Simulation summary

crystal & space group & case & method & remark & result \\
\hline
Cu & Fm-3m & interstitial B, most stable site, B next to 6 Cu, B taken from α-rhombohedral B & RPBE on rescaled r²SCAN geometries & the same calculation in r2SCAN missed its lab check on heats of solution & energy of solution ΔE$_{sol}$ (ZPE not included) 1.62 eV \\
an extra Sb atom in amorphous InGaZnO4 & - & charge +5, Fermi level at mid-gap, mean over cells' lowest sites & DD-PBE0 on r²SCAN geometries & not checked against measurements; a learned potential made the glass & formation energy with μ_Sb set to the energy of an isolated Sb atom -5.61 eV \\
extra Rh atom in organosilicate glass (SiCOH) with one methyl group to each Si & - & charge state +2, E$_F$ at midgap, averaged over the lowest-energy site of each cell & r2SCAN & not checked against measurements; the glass is a bond-switching model & formation energy in the Rh-rich limit (bulk Rh reference) 6.83 eV; formation energy with μ_Rh set to the energy of an isolated Rh atom 1.43 eV \\
CuAl$_2$ & I4/mcm & bound H–vacancy pair, with the vacancy on the Cu site,, H coordinated by 2 Al, vacancy formation energy included, H referenced to H$_2$ gas and removed Cu to elemental Cu & RPBE on rescaled r²SCAN geometries & not checked against measurements; a site further from the vacancy may bind it more & energy of solution ΔE$_{sol}$ (ZPE not included) 1.53 eV; solution energy E$_{sol}$ with r²SCAN ZPE 1.58 eV \\
TiTaN$_2$ & I4$_1$/amd & Ta-site Li, ordered alloy & r2SCAN & not checked against measurements & solution energy of Li relative to bulk Li and bulk Ta -1.66 eV \\
Al atom inserted into amorphous LaAlO$_3$ & - & charge state +3, E$_F$ at midgap, averaged over the lowest-energy site of each cell & r2SCAN & not checked against measurements; a learned potential made the glass & formation energy in the Al-rich limit (bulk Al reference) -3.27 eV; formation energy with μ_Al set to the energy of an isolated Al atom -6.85 eV \\
Zr & P6$_3$/mmc & N interstitial, energetically favored site, nitrogen surrounded by 6 Zr, supplied by NH$_3$ decomposition giving off H$_2$ & RPBE on rescaled r²SCAN geometries & the same calculation in r2SCAN missed its lab check on heats of solution & energy of solution ΔE$_{sol}$ (ZPE not included) -2.52 eV; solution energy E$_{sol}$ with r²SCAN ZPE -2.94 eV \\
single Ru interstitial in amorphous SiO$_2$ containing one OH group for every six Si atoms & - & charge state +2, E$_F$ at midgap, averaged over the lowest-energy site of each cell & r²SCAN+rVV10 on r²SCAN geometries & not checked against measurements; the glass is a bond-switching model & formation energy in the Ru-rich limit (bulk Ru reference) 5.54 eV; formation energy with μ_Ru set to the energy of an isolated Ru atom -1.13 eV \\